{"compound": "α-cristobalite SiO2(101) with 4.9 single silanols per nm²", "system": "C atom (in a molecule with no bond to the surface; bonded to 4 C) of intact adsorbed tBuCOOH, coverage 0.61 per nm²", "method": "HSE06 ΔSCF on r2SCAN+rVV10 geometries", "remark": "not checked against measurements", "core-level C 1s binding-energy shift (relative to C bonded to 4 C in gaseous tBuCOOH) [eV]": -0.06}
{"compound": "bare (111)-oriented aluminum surface", "system": "C atom (in C2H5Zn; bonded to 2 H, C and Zn) of reacted ZnEt2 (split into C2H5Zn (on Al) and C2H5 (on Al)), adsorption density 0.91 nm⁻²", "method": "RPBE ΔSCF on r2SCAN+rVV10 geometries", "remark": "not checked against measurements; other products may be lower", "core-level C 1s binding-energy shift (relative to C bonded to 2 H, C and Zn in gaseous ZnEt2, after adding the adsorbate-free surface's work function) [eV]": -2.04}
{"compound": "bare W(110)", "system": "C atom (in C2H5Zn; bonded to 3 H and C) of reacted ZnEt2 (split into C2H5Zn (on W) and C2H5 (on W)), coverage 0.88 per nm²", "method": "RPBE ΔSCF on r2SCAN+rVV10 geometries", "remark": "not checked against measurements; other products may be lower; a charge-transfer final state, so the main line may lie higher", "C 1s XPS chemical shift from C bound to 3 H and one C in gas-phase Zn(C2H5)2, with the work function of the surface before adsorption added [eV]": -1.28}
{"compound": "p(2×2)-O/Ir(111) (0.25 ML, fcc hollow)", "system": "C atom (in C4H10Al; bonded to 2 H, C and Al) of reacted AlEt3 (split into C4H10Al (on Ir and O) and C2H5 (on O)), adsorption density 0.98 nm⁻²", "method": "r2SCAN ΔSCF on r2SCAN+rVV10 geometries", "remark": "not checked against measurements; other products may be lower", "core-level C 1s binding-energy shift (relative to C bonded to 2 H, C and Al in gaseous AlEt3, after adding the adsorbate-free surface's work function) [eV]": -0.61, "initial-state part of the C 1s shift (relative to C bonded to 2 H, C and Al in gaseous AlEt3, after adding the adsorbate-free surface's work function) [eV]": 1.21, "final-state (screening) part of the C 1s shift (relative to C bonded to 2 H, C and Al in gaseous AlEt3, after adding the adsorbate-free surface's work function) [eV]": -1.82}
{"compound": "wurtzite AlN", "space_group": "P63mc", "system": "C on Al's site, charge -1, atom: C with 3 N at 1.58 to 1.59 Å and 2 Al at 2.21 to 2.23 Å, part of the defect", "method": "r2SCAN ΔSCF", "remark": "such values missed their lab check", "C 1s core-level shift with respect to C_N in the -1 charge state [eV]": 5.50, "initial-state contribution to the C 1s core-level shift relative to substitutional C on the N site in charge state -1 [eV]": 5.35, "final-state contribution to the C 1s core-level shift relative to C on the N site in charge state -1 [eV]": 0.15}
{"compound": "ruthenium (0001) bearing a complete H adlayer in the fcc positions", "system": "C atom (in C2H2F3O2; bonded to 3 F and C) of reacted CF3COOH (turned into C2H2F3O2 (with H from the slab, on Ru)), adsorption density 0.99 nm⁻²", "method": "r2SCAN ΔSCF on r2SCAN+rVV10 geometries", "remark": "not checked against measurements; other products may be lower", "C 1s core-level shift relative to C bonded to 3 F and one C in gas-phase CF₃COOH after adding the work function of the adsorbate-free surface [eV]": -2.15, "initial-state contribution to the C 1s core-level shift relative to C bonded to 3 F and C in gas-phase CF₃COOH (work function of the adsorbate-free surface added) [eV]": -0.31, "final-state contribution to the C 1s core-level shift relative to C bonded to 3 F and C in gas-phase CF₃COOH after adding the work function of the adsorbate-free surface [eV]": -1.84}
{"compound": "amorphous Al2O3 with 7.2 OH per nm²", "system": "C atom (bonded to 2 H and 2 C; one of 2 alike) of intact adsorbed trimethyl(pyrrolidino)silane, coverage 0.90 per nm²", "method": "HSE06 ΔSCF on r2SCAN+rVV10 geometries", "remark": "not checked against measurements; one small patch, and a learned potential made the glass; the surface is metastable, as it has a lower form; a bond of the surface opens", "core-level C 1s binding-energy shift (relative to C bonded to 2 H and 2 C in gaseous SiMe3(NC4H8)) [eV]": 0.25}
{"compound": "bare (100) face of TiN", "system": "C atom (bonded to H and 2 C, and to Ti of the surface; one of 2 alike) of intact adsorbed thiophene, adsorption density 0.86 nm⁻²", "method": "r2SCAN ΔSCF on r2SCAN+rVV10 geometries", "remark": "not checked against measurements", "core-level C 1s binding-energy shift (relative to C bonded to H and 2 C in gaseous thiophene, after adding the adsorbate-free surface's work function) [eV]": -3.13, "initial-state part of the C 1s shift (relative to C bonded to H and 2 C in gaseous thiophene, after adding the adsorbate-free surface's work function) [eV]": -0.49, "final-state (screening) part of the C 1s shift (relative to C bonded to H and 2 C in gaseous thiophene, after adding the adsorbate-free surface's work function) [eV]": -2.64}
{"compound": "hydrogen-passivated Si(111) surface with one H per outermost Si atom", "system": "C atom (in C9H24HfN3; bonded to 3 H and C; one of 3 alike) of the adsorbed product of the step Si-H* + Hf(NEtMe)4 → Si-Hf(NEtMe)3* + HNEtMe, adsorption density 0.87 nm⁻²", "method": "HSE06 ΔSCF on r2SCAN+rVV10 geometries", "remark": "not checked against measurements; the product may have lower forms", "C 1s BE shift referenced to C attached to 3 H and one C in TEMAHf vapor [eV]": -0.32}
{"compound": "hydroxylated (-111) surface of monoclinic HfO₂ with 2.3 terminal and 2.3 bridging OH groups per nm²", "system": "C atom (bonded to 3 H and Al; C-Al 1.95 Å) of intact adsorbed AlMe2Cl, adsorption density 0.76 nm⁻²", "method": "r2SCAN ΔSCF on r2SCAN+rVV10 geometries", "remark": "not checked against measurements", "ΔBE(C 1s) vs. C bonded to 3 H and Al in AlMe2Cl(g) [eV]": -1.80, "initial-state part of the C 1s shift (relative to C bonded to 3 H and Al in gaseous AlMe2Cl) [eV]": -0.94, "final-state (screening) part of the C 1s shift (relative to C bonded to 3 H and Al in gaseous AlMe2Cl) [eV]": -0.86}
{"compound": "bare NiSi(010), in the setting Pnma, whose b is the shortest axis", "system": "C atom (bonded to 3 H and C; 3.6 Å above the adsorbate-free surface's top heavy atom) of intact adsorbed AlEt3, coverage 0.89 per nm²", "method": "PBEsol ΔSCF on r2SCAN+rVV10 geometries", "remark": "not checked against measurements; the thin slab distorts; the surface is metastable, as it has a lower form; at best metastable, as a reacted form is lower", "core-level C 1s binding-energy shift (relative to C bonded to 3 H and C in gaseous AlEt3, after adding the adsorbate-free surface's work function) [eV]": -1.43}
{"compound": "amorphous Si₃N₄ with areal densities of 4.3 × 10¹⁴ NH₂/cm² and 4.3 × 10¹⁴ NH/cm²", "system": "C atom (in C6H18HfN3; bonded to 3 H and N; one of 6 alike) of the adsorbed product of the step N-H* + Hf(NMe2)4 → N-Hf(NMe2)3* + HNMe2, adsorption density 0.86 nm⁻²", "method": "r2SCAN ΔSCF on r2SCAN+rVV10 geometries", "remark": "not checked against measurements; one small patch, and a learned potential made the glass; the surface is metastable, as it has a lower form; the product may have lower forms", "C 1s core-electron binding energy shift (ΔCEBE) relative to C coordinated by 3 H and one N in the free TDMAH molecule [eV]": -1.07, "ΔBE_initial(C 1s) relative to C bound to 3 H and N in gas-phase TDMAHf [eV]": -0.23, "final-state (FS) term of the C 1s CLS vs. C coordinated by 3 H and N in a free TDMAH molecule [eV]": -0.84}
{"compound": "bare (110)-oriented molybdenum surface", "system": "C atom (bonded to 3 H and Si, and to Mo of the surface; one of 2 alike) of intact adsorbed SiMe3(NHSiMe3), adsorption density 0.89 nm⁻²", "method": "r2SCAN ΔSCF on r2SCAN+rVV10 geometries", "remark": "not checked against measurements", "core-level C 1s binding-energy shift (relative to C bonded to 3 H and Si in gaseous SiMe3(NHSiMe3), after adding the adsorbate-free surface's work function) [eV]": -0.94, "initial-state part of the C 1s shift (relative to C bonded to 3 H and Si in gaseous SiMe3(NHSiMe3), after adding the adsorbate-free surface's work function) [eV]": 1.84, "final-state (screening) part of the C 1s shift (relative to C bonded to 3 H and Si in gaseous SiMe3(NHSiMe3), after adding the adsorbate-free surface's work function) [eV]": -2.78}
{"compound": "bare (111)-oriented platinum surface", "system": "C atom (in C5MoO5; bonded to O and Mo; one of 2 alike) of the adsorbed product of the step Mo(CO)6 → Mo(CO)5* + CO*, adsorption density 0.94 nm⁻²", "method": "RPBE ΔSCF on r2SCAN+rVV10 geometries", "remark": "not checked against measurements; the program warned about the relaxation's electronic state; the product may have lower forms", "chemical shift ΔEb of the C 1s photoelectron line after adding the work function of the surface without adsorbates, taking C attached to O and Mo in gas-phase Mo hexacarbonyl as zero [eV]": -2.03}
{"compound": "bare Co(0001)", "system": "C atom (in C4H4S; bonded to H and C, and to 3 Co of the surface) of reacted thiophene (rearranged), coverage 1.19 per nm²", "method": "RPBE ΔSCF on r2SCAN+rVV10 geometries", "remark": "not checked against measurements; other products may be lower", "core-level C 1s binding-energy shift (relative to C bonded to H, C and S in gaseous thiophene, after adding the adsorbate-free surface's work function) [eV]": -2.08}
{"compound": "bare (100) face of MgO", "system": "C atom (bonded to 3 H and C; one of 2 alike) of intact adsorbed acetylacetone (enol), adsorption density 0.71 nm⁻²", "method": "HSE06 ΔSCF on r2SCAN+rVV10 geometries", "remark": "not checked against measurements; at best metastable, as a reacted form is lower", "C 1s binding energy shift relative to C bonded to 3 H and C in gas-phase Hacac (1.50 Å from its heavy neighbor) [eV]": -0.40}